DFT results

## tetragonal Cd$_3$SeTe$_2$ [I-4m2], -3.6% uniaxial strain along [100]
DFT (PBE) results
mean atomic volume: 33.9 Å³ per atom

## orthorhombic ordered Cd$_{0.5}$Zn$_{0.5}$S$_{0.5}$Se$_{0.5}$ [Pmm2], +2.4% uniaxial strain along [010]
DFT (PBEsol) results
mean atomic volume: 23.7 Å³ per atom

## Cs2Pb2Cl3Br3 [P4mm]
HSE03 results
remark: doubtful: it includes the strain energy of another functional's geometry
total-energy difference E − E(ordered P-4m2): -0.608 meV per atom

## WMoS2Se2 [P3m1], +1.5% biaxial strain in the (0001) plane
PET-MAD-S 1.6+D3(BJ) (machine-learned potential) results
mean atomic volume: 19.8 Å³ per atom